## a Si vacancy near the interface of SiO2 on the polar faces of 4H-SiC (model 4), 1.3 Å into the 4H-SiC from interface 2, the C face, (000-1), of 4H-SiC against SiO2, at a site bonded to 4 C
HISS results
remark: one site in one model; one charge is only metastable; the same calculation in HSE06 missed its lab check
E(-3/-4) − EV in terms of the 4H-SiC valence band edge: 5.00 eV